Formula	Space group	Functional	Volume [Å³/atom]
InGa3Se4	P63mc, #186	r2SCAN+rVV10	26